Formula	Space group	System	Theory	Remark	Result
m-HfO2	-	titanium-on-hafnium substitution adjacent to a lutetium-on-hafnium substitution (TiHf–LuHf), charge +1, spin 1, about C1 symmetry, nucleus: O with 1 Ti at 2.08 Å and 2 Hf at 2.23 to 2.27 Å, with the most spin	PBEsol on HSE06 geometries	-	isotropic ¹⁷O hyperfine coupling a -10.8 MHz; axial ¹⁷O hyperfine coupling b (A∥ = a + 2b) -39.2 MHz; quadrupole coupling eQVzz/h of ¹⁷O -7.75 MHz; net spin on the atom (in its Voronoi cell) 0.537 electrons
monoclinic ZrO2	-	osmium-on-zirconium substitution (OsZr), charge -1, spin 1/2, about C1 symmetry, nucleus: O with 1 Os at 2.01 Å and 2 Zr at 2.01 to 2.15 Å, 2.01 Å from the atom with the most spin	HSE06	-	isotropic ¹⁷O hyperfine coupling a -2.86 MHz; axial ¹⁷O hyperfine coupling b (A∥ = a + 2b) -6.24 MHz; quadrupole coupling eQVzz/h of ¹⁷O -3.27 MHz; field-gradient asymmetry η 0.55; net spin on the atom (in its Voronoi cell) 0.043 electrons; net p spin on the atom (in its PAW sphere) 0.019 electrons
alpha-Al2O3	R-3c	interstitial Ta, charge 0, spin 1/2, about C1 symmetry, nucleus: O with 3 Al at 1.81 to 1.93 Å and 1 Ta at 2.18 Å, 2.18 Å from the atom with the most spin	DD-PBE0 on HSE06 geometries	-	isotropic ¹⁷O hyperfine coupling a -0.57 MHz; axial ¹⁷O hyperfine coupling b (A∥ = a + 2b) -5.10 MHz; net spin on the atom (in its Voronoi cell) 0.050 electrons
MgO	-	vacancy on the oxygen sublattice adjacent to a lithium-on-magnesium substitution (VO–LiMg), charge 0, spin 1/2, about C4v symmetry, nucleus: O with 5 Mg at 2.06 to 2.10 Å and 1 Li at 2.15 Å, 4.78 Å from the atom with the most spin, mean of 4 alike	PBEsol on HSE06 geometries	-	isotropic ¹⁷O hyperfine coupling a -11.0 MHz; axial ¹⁷O hyperfine coupling b (A∥ = a + 2b) -2.00 MHz; quadrupole coupling eQVzz/h of ¹⁷O -0.50 MHz; net spin on the atom (in its Voronoi cell) 0.014 electrons
beta-Ga2O3	C2/m	Be on Ga's site next to Ca on Ga's site, charge -1, spin 1/2, on the Ga site with 4 O at a mean 1.84 Å and the Ga site with 6 O at a mean 2.00 Å, about C1 symmetry, nucleus: O with 3 Ga at 1.84 to 1.95 Å, 2.76 Å from the atom with the most spin	PBEsol on HSE06 geometries	-	isotropic ¹⁷O hyperfine coupling a -0.75 MHz; axial ¹⁷O hyperfine coupling b (A∥ = a + 2b) -3.63 MHz; quadrupole coupling eQVzz/h of ¹⁷O 6.73 MHz; net spin on the atom (in its Voronoi cell) 0.020 electrons
hafnon (HfSiO4)	-	phosphorus-on-silicon substitution adjacent to a fluorine-on-oxygen substitution (PSi–FO), charge +1, spin 1/2, about Cs symmetry, nucleus: O with 1 P at 1.54 Å and 2 Hf at 2.20 to 2.41 Å, 1.54 Å from the atom with the most spin, mean of 2 alike	HSE06	this charge is never the stable one	isotropic ¹⁷O hyperfine coupling a -36.0 MHz; axial ¹⁷O hyperfine coupling b (A∥ = a + 2b) -16.1 MHz; quadrupole coupling eQVzz/h of ¹⁷O -5.32 MHz; field-gradient asymmetry η 0.46; net spin on the atom (in its Voronoi cell) 0.088 electrons; net s spin on the atom (in its PAW sphere) 0.004 electrons
wurtzite ZnO	P63mc	Ag on Zn's site next to a vacancy of O, charge 0, spin 1/2, about Cs symmetry, nucleus: O with 4 Zn at 1.95 to 1.99 Å, 3.49 Å from the atom with the most spin, mean of 2 alike	DD-PBE0 on HSE06 geometries	this charge is never the stable one	isotropic ¹⁷O hyperfine coupling a -16.2 MHz; axial ¹⁷O hyperfine coupling b (A∥ = a + 2b) -5.18 MHz; quadrupole coupling eQVzz/h of ¹⁷O -0.71 MHz; net spin on the atom (in its Voronoi cell) 0.032 electrons
α-quartz GeO2	-	fluorine-on-oxygen substitution adjacent to a fluorine-on-oxygen substitution (FO–FO), charge +1, spin 1/2, about C1 symmetry, nucleus: O with 2 Ge at 1.74 to 1.76 Å, 3.07 Å from the atom with the most spin	HSE06	this charge is never the stable one	isotropic ¹⁷O hyperfine coupling a -16.1 MHz; axial ¹⁷O hyperfine coupling b (A∥ = a + 2b) -2.95 MHz; quadrupole coupling eQVzz/h of ¹⁷O -7.44 MHz; field-gradient asymmetry η 0.55; net spin on the atom (in its Voronoi cell) 0.027 electrons; net s spin on the atom (in its PAW sphere) 0.002 electrons
alpha-quartz SiO2	No. 154	oxygen self-interstitial adjacent to a zirconium-on-silicon substitution (O_{i}–Zr_{Si}), charge -1, spin 1/2, about C1 symmetry, nucleus: O with 1 Si at 1.68 Å and 1 Zr at 2.05 Å, part of the defect, 2.04 Å from the atom with the most spin	HSE06	-	isotropic ¹⁷O hyperfine coupling a -24.2 MHz; axial ¹⁷O hyperfine coupling b (A∥ = a + 2b) -73.0 MHz; quadrupole coupling eQVzz/h of ¹⁷O -4.84 MHz; field-gradient asymmetry η 0.54; net spin on the atom (in its Voronoi cell) 0.426 electrons; net s spin on the atom (in its PAW sphere) 0.006 electrons
diamond (C)	-	oxygen at a substitutional site adjacent to germanium at a substitutional site (OC–GeC), charge +1, spin 1/2, about Cs symmetry, nucleus: O with 2 C at 1.47 Å and 1 Ge at 1.77 Å, part of the defect, 2.09 Å from the atom with the most spin	r2SCAN on HSE06 geometries	in a test radical the isotropic part was over 25% off the all-electron value	isotropic ¹⁷O hyperfine coupling a -210 MHz; axial ¹⁷O hyperfine coupling b (A∥ = a + 2b) -11.4 MHz
HfZrO4	No. 7	yttrium-on-zirconium substitution adjacent to a titanium-on-hafnium substitution (YZr–TiHf), polar orthorhombic phase, Hf and Zr in alternate (001) planes, charge 0, spin 1/2, about C1 symmetry, nucleus: O with 2 Hf at 2.07 to 2.12 Å, 1 Zr at 2.21 Å and 1 Y at 3.02 Å, 2.78 Å from the atom with the most spin	PBEsol on HSE06 geometries	a lower, rearranged state exists	isotropic ¹⁷O hyperfine coupling a -4.01 MHz; axial ¹⁷O hyperfine coupling b (A∥ = a + 2b) -7.43 MHz; quadrupole coupling eQVzz/h of ¹⁷O 0.74 MHz; net spin on the atom (in its Voronoi cell) 0.047 electrons
hexagonal La2O3	No. 164	vacancy on the oxygen sublattice adjacent to a silicon-on-lanthanum substitution (VO–SiLa), charge 0, spin 1/2, on the O site with 4 La at a mean 2.39 Å, about Cs symmetry, nucleus: O with 4 La at 2.33 to 2.43 Å, 2.43 Å from the atom with the most spin, mean of 2 alike	r2SCAN on HSE06 geometries	this charge is never the stable one; in a test radical the isotropic part was over 25% off the all-electron value	isotropic ¹⁷O hyperfine coupling a -4.53 MHz; axial ¹⁷O hyperfine coupling b (A∥ = a + 2b) -3.70 MHz
ZrSiO4	I41/amd	La on Zr's site, charge +1, spin 1, about C1 symmetry, nucleus: O with 1 Si at 1.66 Å and 2 Zr at 2.23 to 2.29 Å, 5.67 Å from the atom with the most spin	r2SCAN on HSE06 geometries	the defect's images may have set the spin's place; in a test radical the isotropic part was over 25% off the all-electron value	isotropic ¹⁷O hyperfine coupling a -24.8 MHz; axial ¹⁷O hyperfine coupling b (A∥ = a + 2b) -24.0 MHz
rutile SnO2	-	vanadium-on-tin substitution, charge 0, spin 1/2, about D2h symmetry, nucleus: O with 3 Sn at 2.05 to 2.07 Å, 3.8 Å from the atom with the most spin, mean of 4 alike	r2SCAN on HSE06 geometries	in a test radical the isotropic part was over 25% off the all-electron value	isotropic ¹⁷O hyperfine coupling a -4.36 MHz; axial ¹⁷O hyperfine coupling b (A∥ = a + 2b) -0.60 MHz
anatase TiO2	I41/amd	Cr on Ti's site, charge +1, spin 1/2, about Cs symmetry, nucleus: O with 1 Cr at 1.78 Å and 2 Ti at 2.02 to 2.03 Å, 1.78 Å from the atom with the most spin	DD-PBE0 on HSE06 geometries	-	isotropic ¹⁷O hyperfine coupling a 3.49 MHz; axial ¹⁷O hyperfine coupling b (A∥ = a + 2b) -7.42 MHz; quadrupole coupling eQVzz/h of ¹⁷O -2.05 MHz; net spin on the atom (in its Voronoi cell) -0.021 electrons